Compound	Symmetry	System	Theory	Result
Si$_{2}$CN$_{4}$	#41	-1% biaxial strain in the (001) plane	GGA-PBEsol	ΔE vs. the undeformed cell 3.328 meV per atom; average in-plane stress (σ$_{xx}$ + σ$_{yy}$)/2 (tensile > 0) -3.848 GPa
anatase-type zirconium(IV) oxide	-	+1.2% biaxial strain in the (110) plane	PET-OMat-S (machine-learned potential)	ΔE vs. the undeformed cell 2.240 meV per atom; average in-plane stress (σ$_{xx}$ + σ$_{yy}$)/2 (tensile > 0) 2.033 GPa
SbAsN$_{6}$	#146	+0.5% uniaxial strain along [11-20]	PET-OMAD-S (machine-learned potential)	ΔE vs. the undeformed cell 0.008 meV per atom; stress along the uniaxial loading direction (positive for tension) 0.369 GPa
In$_{2}$AlGaAs$_{2}$Sb$_{2}$	#6	-1.5% biaxial strain in the (001) plane	PET-OMAD-S (machine-learned potential)	ΔE vs. the undeformed cell 3.952 meV per atom; average in-plane stress (σ$_{xx}$ + σ$_{yy}$)/2 (tensile > 0) -1.489 GPa
CdZn$_{4}$S$_{2}$Te$_{3}$	#160	+0.8% biaxial strain in the (10-10) plane	r²SCAN	ΔE vs. the undeformed cell 1.018 meV per atom; average in-plane stress (σ$_{xx}$ + σ$_{yy}$)/2 (tensile > 0) 0.776 GPa
Y$_{4}$Se$_{3}$SCl$_{4}$	#42	+1.5% shear strain between [100] and [001]	r2SCAN+D3(BJ)	ΔE vs. the undeformed cell 0.142 meV per atom; shear stress σ$_{s}$ 0.109 GPa
ScZnAlO$_{4}$	#160	+2.4% uniaxial strain along [0001]	MACE-MPA-0 (machine-learned potential)	ΔE vs. the undeformed cell 4.047 meV per atom; stress along the uniaxial loading direction (positive for tension) 4.887 GPa
yttrium monoaluminate	#156	-3% biaxial strain in the (0001) plane, other dimensions held	GGA-PBEsol	ΔE vs. the undeformed cell 28.98 meV per atom; average in-plane stress (σ$_{xx}$ + σ$_{yy}$)/2 (tensile > 0) -13.78 GPa